InGaZnO4 in the amorphous state, Ga atom (bonded to 4 O at 1.82 to 1.84 Å), defect-free, quenched sample 7 by HSE06 on r2SCAN geometries (remark: such values missed their lab check; a learned potential made the glass) => nuclear quadrupole coupling constant C_Q of ⁷¹Ga -5.1 MHz
a-In–Ga–Zn–O with cation ratio In:Ga:Zn = 1:2:1, Ga atom (bonded to 5 O; 3.85 Å from the defect) at interstitial H (charge -1; as H on metal; nearest metals Ga at 1.7 Å, Zn at 1.7 Å, Ga at 2.5 Å, Zn at 2.7 Å and Ga at 3.0 Å) by DFT (r2SCAN) (remark: such values missed their lab check; a learned potential made the glass; usually not the lowest form at this charge; includes a lasting rearrangement of the glass) => nuclear quadrupole coupling constant C_Q of ⁷¹Ga -10.4 MHz, asymmetry ηQ of the quadrupole coupling tensor 0.56
amorphous Ga2O3, Ga atom (bonded to 5 O at 1.87 to 2.04 Å), defect-free, quenched sample 4 by DFT (r2SCAN) (remark: such values missed their lab check; a learned potential made the glass) => nuclear quadrupole coupling constant C_Q of ⁷¹Ga 8.2 MHz, asymmetry ηQ of the quadrupole coupling tensor 0.83